DFT results

HISS gives an O vacancy with 2 N in place of 2 O beside it near the interface of amorphous Al2O3 on monolayer MoS2 (depth in a-Al2O3 = 1.5 Å, relative to interface 1) (remark: one site in one model; shallow levels aren't counted; includes a wider rearrangement of the stack; a more oxidized form may be more stable; its depth differs with its charge) an equilibrium charge state at E_F = E_VBM of monolayer MoS2 of 3 e and a q_stable (E_F = E_CBM of monolayer MoS2) of 0.00 e. HSE06+D3(BJ) gives a Mo vacancy (V_Mo) close to the interface between amorphous SiO2 and the underlying monolayer MoS2 (distance 3.1 Å from interface 1 into the MoS2 monolayer, site bonded to 6 S atoms) (remark: one site in one model; shallow levels aren't counted; includes a wider rearrangement of the stack; the carrier is trapped on other atoms nearby; a broken-symmetry spin state) an equilibrium charge state at E_F = E_VBM of monolayer MoS2 of 1 e and a q_stable (E_F = E_CBM of monolayer MoS2) of -2 e. HSE06+D3(BJ) predicts that a Mo vacancy near the interface of amorphous HfO2 on monolayer MoS2 (3.0 Å into the monolayer MoS2 from interface 1, at a site bonded to 6 S) (remark: one site in one model; shallow levels aren't counted; includes a wider rearrangement of the stack; the carrier is trapped on other atoms nearby) has an equilibrium charge state at E_F = E_VBM of monolayer MoS2 of 4 e and a q_stable (E_F = E_CBM of monolayer MoS2) of -2 e.